Simulation summary

At the r²SCAN level, W₄Ge₃ [P2₁/m] shows an E_form of 0.1 eV atom⁻¹. According to r²SCAN, Zn₂In₂NbN₅ [C2] has an E_form of -0.4 eV atom⁻¹. According to r2SCAN+U, La₂VO₅ [P2₁/c] has an E_form of -3.4 eV atom⁻¹. According to r2SCAN+rVV10, FeGeTe₃ [Pmn2₁] has an E_form of 0.0 eV atom⁻¹. At the r2SCAN+U level, CaAg2VO4 [P-1] (no spin) shows an E_form of -2.0 eV atom⁻¹. At the r2SCAN+U level, Li₁₁Cr₃Ti₄O₁₈ [C2/m] shows an E_form of -2.7 eV atom⁻¹. At the r2SCAN+U level, La₁₃Ti₁₀OsO₄₂ [R3] shows an E_form of -3.5 eV atom⁻¹. At the r²SCAN level, K₂LiAsF₆ [Pmmn] shows an E_form of -2.7 eV atom⁻¹. According to r²SCAN, InHf3N5 [P-1] has an E_form of -1.4 eV atom⁻¹. At the r²SCAN level, Nb4Mn3Be5 [P-6m2] shows an E_form of -0.1 eV atom⁻¹. According to r²SCAN, Zn₂MoSiN₄ [P1] has an E_form of -0.5 eV atom⁻¹. At the r²SCAN level, Nb₈Si [Immm] shows an E_form of -0.2 eV atom⁻¹. At the r²SCAN level, Cu₂TaAl [Cm] shows an E_form of -0.2 eV atom⁻¹. At the r²SCAN level, Sr₂YBiSe₅ [C2/m] (NM calculation) shows an E_form of -1.8 eV atom⁻¹. According to r²SCAN, MnGaB [Cmcm] has an E_form of -0.2 eV atom⁻¹. According to r²SCAN, Zr₅Ge₃ [P6₃/mcm] has an E_form of -0.9 eV atom⁻¹. According to r2SCAN+rVV10, Zn₂SnO₃(CO₃) [P1] has an E_form of -1.7 eV atom⁻¹. According to r²SCAN, CaAlIO₆ [P312] has an E_form of -2.0 eV atom⁻¹. At the r2SCAN+U+rVV10 level, FeGeF₇ [C222₁] shows an E_form of -2.6 eV atom⁻¹. At the r²SCAN level, YRhCdSi [Pnma] (no spin) shows an E_form of -0.8 eV atom⁻¹. According to r2SCAN+rVV10, Nb₃SbS₆ [P6̄m2] has an E_form of -1.1 eV atom⁻¹. At the r2SCAN+rVV10 level, Mn₂CdSn [I4/mmm] shows an E_form of 0.0 eV atom⁻¹. At the r2SCAN+rVV10 level, GeTa₂Te₆ [P1] shows an E_form of -0.3 eV atom⁻¹. According to r²SCAN, Hf₆Ge [Pbcm] has an E_form of -0.2 eV atom⁻¹.